Simulation summary

According to r²SCAN+rVV10 on r²SCAN geometries, cleavage through a sheet of interstitial O in the (100) plane of Cu (space group Fm-3m) (3.92 O per nm² or 1 per 4 primitive cells of the plane, neutral cell, cut between atomic planes 1.79 Å apart) (remark: not checked against measurements) has a segregation energy per O atom from the bulk to the relaxed fracture surface (negative for an embrittler) of -2.44 eV, a relative change in relaxed W_sep vs. the pure crystal of -37.5 % and a relaxed cleavage energy (sum over both faces) of 2.54 J m-2.